Al2PdIr2MnTi2 (P-4m2, no. 115), +2.4% biaxial strain in the (001) plane, other dimensions held by GGA-PBEsol (remark: doubtful) -> elastic strain energy 21.48 meV atom⁻¹
NaBrF2 (R-3m, no. 166), -3.6% biaxial strain in the (0001) plane by rSCAN -> elastic strain energy 8.915 meV atom⁻¹, mean biaxial stress (tension positive) -1.934 GPa
LiLa2NbO6 (P21/c), +2.4% biaxial strain in the (001) plane by r²SCAN -> elastic strain energy 6.574 meV atom⁻¹, mean biaxial stress (tension positive) 3.485 GPa
In6N5As (P31m, no. 157), -1.6% uniaxial strain along [11-20] by GGA-PBEsol -> elastic strain energy 1.740 meV atom⁻¹, applied uniaxial stress (σ > 0 for tension) -1.981 GPa
CdSnAsSb (Cc), +2% uniaxial strain along [001] by GGA-PBEsol -> elastic strain energy 2.124 meV atom⁻¹, applied uniaxial stress (σ > 0 for tension) 1.135 GPa
Hf2Ni3CuGa2 (P3m1), +1.5% uniaxial strain along [0001], other dimensions held by PET-OMat-S (machine-learned potential) -> elastic strain energy 2.327 meV atom⁻¹, applied uniaxial stress (σ > 0 for tension) 3.341 GPa
Mo5NbTi (Fmm2, no. 42), -1% uniaxial strain along [010] by MACE-MPA-0 (machine-learned potential) -> elastic strain energy 1.068 meV atom⁻¹, applied uniaxial stress (σ > 0 for tension) -2.109 GPa
Ni4Pt2FeMn (Pmm2, no. 25), -1.6% biaxial strain in the (001) plane by CHGNet 0.3.0 (machine-learned potential) -> elastic strain energy 1.540 meV atom⁻¹, mean biaxial stress (tension positive) -1.340 GPa